Calculated properties

La₂HfZrO₇ in Imma | DFT (PBE) | formation enthalpy: -3.51 eV/atom
InAlAsSb in R3m, neutral Sb-on-Al antisite, 28-atom cell | DFT (PBEsol) | average outward breathing displacement of the defect's nearest neighbours: 0.173 angstrom | largest host-atom relaxation distance: 0.257 angstrom
Sb₂Te₃ in R-3m, isolated sheet, 1 monolayer | PBE+D3 | electron affinity χ: 4.15 eV
W₄BO (100) in I-4m2, d_slab = 8.7 Å | DFT (PBE) | work function: 4.52 eV
Cd2HgSSe2 in Imm2, (100) surface, 8.5 Å film | HSE06@PBE | computed band gap Eg: 1.89 eV
TaW₂Mo₂C₅ in P3m1, neutral H interstitial, supercell of 40 atoms | DFT (PBEsol) | DOS near EF (about ±0.4 eV): 0.265 states/eV per atom
Ni₃Fe (100) in I4/mmm, d_slab = 5.3 Å | DFT (PBE) | magnetic moment per atom: 1.26 μB per atom
NbSn₂S₆ in P-3m1, P-for-S substitution (site 3 of 3), 1 out of 24 | r²SCAN+D3(BJ) | lattice parameter a: 3.574 angstrom | c lattice constant: 17.64 angstrom | average bond length at the dopant site (3 nearest neighbors): 2.469 angstrom | per-atom volume change ΔV/V0: -0.044 %
InGaAl₄As₆ in C222 | DFT (PBEsol) | Vickers hardness predicted by an empirical model: 5.638 GPa | polycrystalline P-wave velocity: 5.230 km/s | transverse sound velocity vt of the polycrystalline aggregate: 2.934 km/s | θD from the mean sound velocity: 338.6 K
NbSiC₂ in P-4m2 | DFT (PBEsol) | lattice parameter a: 3.193 angstrom | c lattice constant: 4.797 angstrom | volumetric mass density: 4.924 g/cc | average nearest-neighbor distance ⟨dNN⟩: 1.960 angstrom | mean bond length at the Nb site for 4-fold coordination: 2.077 angstrom
Cu₃Ni in Pm-3m | DFT (PBE) | cell volume per atom: 11.6 A^3/atom
PdNiGe₂ (100) in Pmn2₁, d_slab = 8.8 Å | DFT (PBEsol) | work function: 4.69 eV